| crystal | system | method | remark | closest N···N contact [angstrom] | minimum N–Al interatomic distance [angstrom] | minimum N–Ta interatomic distance [angstrom] | closest Al···Al contact [angstrom] | minimum Al–Ta interatomic distance [angstrom] | closest Ta···Ta contact [angstrom] |
|---|---|---|---|---|---|---|---|---|---|
| a-Ta₄₅Al₃₀N₂₅ | melt-quench model | PBEsol | a learned potential made the glass | 2.44 | 1.86 | 1.96 | 2.47 | 2.57 | 2.66 |